Calculated properties

Oxygen replacing nitrogen (O_N) (next to 3 Ca and 3 Nb) in rhombohedral Ca4HfN8Nb3 (R-3m) (doped with 6.25% oxygen) was studied in DFT (LDA), where its density of states within about 0.4 eV of the Fermi level equals 0.323 states/eV per atom.
Within rVV10, monoclinic ordered WS1.5Te0.5 (Cm) is found to have a bulk modulus of 53 GPa.
Neutral interstitial magnesium (Mg_i) in tetragonal Ag5MgZn (P4/mmm) (supercell size: 28 atoms) was studied in SCAN, where its density of states within about 0.4 eV of the Fermi level equals 0.285 states/eV per atom.
Within hybrid DFT (HSE06), rhombohedral BaFeNiO8P2 (R3) is found to have a net magnetic moment of 0.46 μB/atom.
The (100) surface of TiCoGe (Pnma) (9.2 Å film) was studied in DFT (r2SCAN), where its density of states within about 0.2 eV of the Fermi level equals 0.402 states/eV per atom.
Within hybrid DFT (HSE06), a (001) slab of monoclinic Ge2Nb2Ni (C2/m) (film thickness 8.2 Å) is found to have a computed band gap of 0.00 eV.
La2Pt4ZnGa3 (P-4m2) was studied in DFT-PBEsol, where its density of states within about 0.4 eV of the Fermi level equals 0.621 states/eV per atom.
Within MS0, a neutral molybdenum vacancy defect (Vac_Mo) (next to 6 S) in a sheet of Mo3S5Te (27-atom supercell, referenced to the pure elements) (remark: doubtful: it includes the strain energy of another functional's geometry) is found to have a formation energy of 7.08 eV.
Within HSE06+D3(BJ), a free-standing 2D crystal of monoclinic Pt3S3Se5V (Cm) (thickness of 2 layers) (remark: doubtful: this k-mesh is coarse for a metal) is found to have an ionization energy of 5.71 eV.
A neutral oxygen vacancy defect (Va_O) (site 1 of 4) in triclinic CrF2O8P2V (P-1) (supercell size: 28 atoms) was studied in r2SCAN0, where its computed gap between filled and empty levels equals 3.615 eV, its net spin moment of the cell equals 8 μB and its largest spin moment on one atom equals 2.564 μB.
Within vdW-DF3-opt2, a neutral selenium-on-sulfur antisite defect (Se_S) in trigonal La3SSe2 (P-3m1) (24-atom supercell, referenced to the pure elements) (remark: doubtful: it includes the strain energy of another functional's geometry) is found to have a formation energy of 0.60 eV.
Within HISS+SOC, orthorhombic BrGaS (Pmn2_1) is found to have a computed smallest direct gap of 3.879 eV.